Simulation summary

Within PBE, the (0001) facet of AuAg₂ intermetallic (P3̄m1) (7.2 Å thick) is found to have a mean nearest-neighbor separation of 2.929 Å, a distance between the top and bottom atomic planes of the slab of 4.776 Å and a shortest nearest-neighbor distance of 2.929 Å.
The (001) facet of hafnium titanium silicide (HfTiSi) (Cmcm) (10.7 Å thick) was studied in PBEsol, where its mean nearest-neighbor separation equals 2.640 Å, its distance between the top and bottom atomic planes of the slab equals 8.494 Å and its shortest nearest-neighbor distance equals 2.585 Å.
The (010) facet of tungsten molybdenum carbide (WMo₂C₃) (Cm) (8.7 Å thick) was studied in r2SCAN, where its mean nearest-neighbor separation equals 2.126 Å, its distance between the top and bottom atomic planes of the slab equals 7.123 Å and its shortest nearest-neighbor distance equals 2.027 Å.
Within rev-vdW-DF2, a sheet of SnGeSeTe (Pmc2₁) (3-layer-thick film) is found to have a mean nearest-neighbor separation of 2.721 Å, a separation of the outermost nuclei along the surface normal of 14.32 Å and a mean spacing of neighbouring layers of 5.689 Å.